{"compound": "amorphous In-Ga oxide (In:Ga = 1:2)", "system": "Ga atom (bonded to 6 O; to 5 O without the defect; 3.86 Å from the defect) at interstitial H (charge -1; as H on metal; nearest metals Ga at 1.5 Å, Ga at 1.9 Å, Ga at 2.8 Å, In at 3.0 Å and Ga at 3.1 Å)", "method": "r2SCAN", "remark": "not checked against measurements; a learned potential made the glass; usually not the lowest form at this charge; without the cell's charged background, about 0.2 eV higher per unit of positive charge; with the core hole its sign may differ", "initial-state Ga 1s binding-energy shift (relative to its element's mean in the defect-free film) [eV]": -0.34, "initial-state Ga 1s binding-energy shift (relative to the same atom without the defect) [eV]": -0.25}
{"compound": "amorphous InGaO_x (In/Ga = 1/5)", "system": "Ga atom (bonded to 5 O; to 4 O without the defect; 2.90 Å from the defect) at interstitial H (charge -1; as a hydroxyl; nearest metals Ga at 2.6 Å, In at 2.7 Å, Ga at 2.8 Å, Ga at 2.9 Å and Ga at 3.2 Å)", "method": "r2SCAN", "remark": "not checked against measurements; a learned potential made the glass; metals trap two of the electrons, and in HSE06 such forms are almost never as stable as charge +1; includes a lasting rearrangement of the glass; without the cell's charged background, about 0.2 eV higher per unit of positive charge; with the core hole its sign may differ", "initial-state Ga 1s binding-energy shift (relative to its element's mean in the defect-free film) [eV]": -0.01, "initial-state Ga 1s binding-energy shift (relative to the same atom without the defect) [eV]": -0.04}
{"compound": "Ga2O3 in the amorphous phase", "system": "Ga atom (bonded to 4 O; to 5 O without the defect; 2.33 Å from the defect) at an O vacancy (charge 0; the missing O was bonded to 3 Ga; nearest metals Ga at 1.4 Å, Ga at 1.7 Å, Ga at 2.3 Å, Ga at 3.0 Å and Ga at 3.6 Å)", "method": "r2SCAN", "remark": "not checked against measurements; a learned potential made the glass; with the core hole its sign may differ", "initial-state Ga 1s binding-energy shift (relative to its element's mean in the defect-free film) [eV]": 0.25, "initial-state Ga 1s binding-energy shift (relative to the same atom without the defect) [eV]": 0.38}
{"compound": "amorphous In-Ga oxide (In:Ga = 1:1)", "system": "Ga atom (bonded to 6 O; 2.93 Å from the defect) at interstitial H (charge -1; as H on metal; nearest metals Ga at 1.7 Å, In at 1.9 Å, Ga at 2.9 Å, Ga at 3.0 Å and In at 3.5 Å)", "method": "r2SCAN", "remark": "not checked against measurements; a learned potential made the glass; usually not the lowest form at this charge; without the cell's charged background, about 0.2 eV higher per unit of positive charge; with the core hole its sign may differ", "initial-state Ga 1s binding-energy shift (relative to its element's mean in the defect-free film) [eV]": -0.49, "initial-state Ga 1s binding-energy shift (relative to the same atom without the defect) [eV]": -0.03}